Calculated properties

formula, symmetry, theory, formation enthalpy [eV per atom], experimental value
PtLa4O5, P-3m1, DFT-r2SCAN, -3.23, -
RhRuSi2, P2_1, DFT-r2SCAN, -0.69, -
Ti2CaO4, C2/m, r2SCAN+rVV10, -3.21, -
Y4N2S3, R-3m, DFT-r2SCAN, -2.00, -
HgSrS2, R-3m, DFT-r2SCAN, -1.30, -
fluorite-type ScH2, Fm-3m, DFT-r2SCAN, -0.75, formation enthalpy = -0.694 eV/atom (from dissociation pressures)
CaZnOS, P63mc, r2SCAN+rVV10, -2.12, -
ThLa3, Pmmm, DFT-r2SCAN, 0.03, -